DFT results

MoB2O6 (Pmn21) by r²SCAN+U+rVV10 -> G-modulus 31 GPa, modulus of elasticity in tension 68 GPa
Re3ZrN6 (P63/mcm, no. 193) by DFT-r2SCAN -> G-modulus 135 GPa, modulus of elasticity in tension 342 GPa
ordered LiIn1.5Ga0.5AsTeSe (P-4m2, no. 115) by r²SCAN+rVV10 -> G-modulus 18 GPa, modulus of elasticity in tension 46 GPa
MnVZr2Ge2 (P-4m2, no. 115) by DFT-r2SCAN -> G-modulus 74 GPa, modulus of elasticity in tension 186 GPa
Al2BeGeN4 (I-42m, no. 121) by DFT-r2SCAN -> G-modulus 137 GPa, modulus of elasticity in tension 337 GPa
ordered Hf0.5Ti0.5Al (I4/mmm, no. 139) by DFT-r2SCAN -> G-modulus 73 GPa, modulus of elasticity in tension 181 GPa
Al4Ga2AuCu5O12 (P2/m, no. 10) by DFT-r2SCAN -> G-modulus 80 GPa, modulus of elasticity in tension 211 GPa
Tc3Ge (P42/mnm, no. 136) by DFT-PBEsol -> G-modulus 125 GPa, modulus of elasticity in tension 327 GPa
LiPt3 (I4/mmm) by DFT-r2SCAN -> G-modulus 73 GPa, modulus of elasticity in tension 196 GPa
PtPb (P63/mmc) by DFT (LDA) -> G-modulus 38 GPa, modulus of elasticity in tension 103 GPa
InZnI3 (Pmma, no. 51) by r²SCAN+rVV10 -> G-modulus 7 GPa, modulus of elasticity in tension 18 GPa
GaCoFeGe (F-43m, no. 216) by DFT-r2SCAN -> G-modulus 67 GPa, modulus of elasticity in tension 174 GPa
V7SiO20 (P-1, no. 2) by r²SCAN+U -> G-modulus 21 GPa, modulus of elasticity in tension 50 GPa
Au3Cd3In4 (Im-3m), no spin by DFT-r2SCAN -> G-modulus 27.5 GPa, modulus of elasticity in tension 73.2 GPa
Al4Cd2S7 (Cmm2, no. 35) by r²SCAN+rVV10 -> G-modulus 25 GPa, modulus of elasticity in tension 63 GPa
CsLaPd4Si4 (P4/mmm) by DFT-r2SCAN -> G-modulus 24 GPa, modulus of elasticity in tension 60 GPa